DFT results

| Compound | System | Method | Remark | C_Q (e²qQ/h) of ¹⁷O [MHz] | Electric field gradient asymmetry parameter |
|---|---|---|---|---|---|
| InGaZnO<sub>4</sub> in the amorphous phase | O atom (bonded to 2 In and 2 Zn; 3.46 Å from the defect) at interstitial H (charge -1; as a hydroxyl; nearest metals Ga at 2.5 Å, In at 2.6 Å, Zn at 2.8 Å, Zn at 2.9 Å and In at 3.1 Å) | r2SCAN meta-GGA | such values missed their lab check; a learned potential made the glass; it may ionize in a larger cell; metals trap two of the electrons, and in HSE06 such forms are almost never as stable as charge +1 | -2.75 | 0.86 |